Calculated properties

| crystal | symmetry | method | remark | magnetic moment [μB/atom] |
|---|---|---|---|---|
| Hf$_7$SiO$_{16}$ | Pc | DFT (r2SCAN) | - | 0.00 |
| PdSbAs | P213 | DFT (r2SCAN) | - | 0.00 |
| PbTe3 | P4/mmm | HSE06+D3 | - | 0.00 |
| Ho$_5$BiTe$_5$ | C2/m | r²SCAN+rVV10 | 4f moments left out | 0.00 |
| Zr$_6$CoAs$_2$ | P$\bar{6}$2m | DFT (PBEsol) | - | 0.00 |
| barytocalcite barium calcium carbonate | - | DFT (r2SCAN) | - | 0.00 |
| MgIn$_{14}$SnO$_{24}$ | P$\bar{1}$ | DFT (r2SCAN) | - | 0.00 |
| Mg2Sn2SbP3 | C2 | r²SCAN+rVV10 | - | 0.00 |